First-principles data

Within PBEsol, polar orthorhombic (Pca21) HfO2 with Na on 6.25% of the cation sites and compensating vacancies on 4.69% of the O sites (stress-free, one quasi-random Hf30Na2O61 cell) (remark: not checked against measurements) is found to have a VRH bulk modulus of 194 GPa and a Hill-averaged shear modulus of 85 GPa. Within r2SCAN+rVV10, Eu-doped polar orthorhombic Hf₀.₅Zr₀.₅O₂ (Pca2₁) with Eu on 12.5% of cation sites and charge-compensating vacancies on 3.12% of O sites (stress-free, one quasi-random Hf14Zr14Eu4O62 cell) (remark: not checked against measurements) is found to have a VRH bulk modulus of 205 GPa and a Hill-averaged shear modulus of 89 GPa. monoclinic (P21/c) HfO2 with Al on 3.12% of the cation sites, Sc on 3.12% of the cation sites and compensating vacancies on 1.56% of the O sites (stress-free, one quasi-random Hf30AlScO63 cell) was studied in r2SCAN+rVV10 (remark: not checked against measurements), where its VRH bulk modulus equals 197 GPa and its Hill-averaged shear modulus equals 102 GPa. Gd-doped polar orthorhombic Hf₀.₂₅Zr₀.₇₅O₂ (Pca2₁) with Gd on 6.25% of cation sites and charge-compensating vacancies on 1.56% of O sites (stress-free, one quasi-random Zr23Hf7Gd2O63 cell) was studied in r2SCAN+rVV10 (remark: not checked against measurements), where its VRH bulk modulus equals 206 GPa and its Hill-averaged shear modulus equals 102 GPa. polar orthorhombic (Pca21) Hf0.5Zr0.5O2 with Sc on 3.12% of the cation sites and H on 1.56% of the anion sites (stress-free, one quasi-random Zr16Hf15ScO63H cell) was studied in r²SCAN (remark: not checked against measurements), where its VRH bulk modulus equals 212 GPa and its Hill-averaged shear modulus equals 110 GPa. HfO₂, tetragonal, S.G. P42/nmc, cation sites 6.25% Al and 3.12% W (stress-free, one quasi-random Hf29Al2WO64 cell) was studied in r2SCAN+rVV10 (remark: not checked against measurements; the tetragonal cell is distorted, and is tetragonal only on average), where its VRH bulk modulus equals 173 GPa and its Hill-averaged shear modulus equals 64 GPa. orthorhombic Pca2_1 HfO₂ with Y and Ge on 12.5% and 6.25% of the cation sites and compensating V_O on 3.12% of the O sites (stress-free, one quasi-random Hf26Y4Ge2O62 cell) was studied in PBEsol (remark: not checked against measurements), where its VRH bulk modulus equals 187 GPa and its Hill-averaged shear modulus equals 83 GPa. Within HSE06, Sc- and H-doped o-Hf₀.₅Zr₀.₅O₂ (Pca2₁), Sc on 6.25% of cation sites and H on 3.12% of anion sites (stress-free, one quasi-random Hf15Zr15Sc2O62H2 cell) (remark: not checked against measurements) is found to have a VRH bulk modulus of 210 GPa and a Hill-averaged shear modulus of 110 GPa.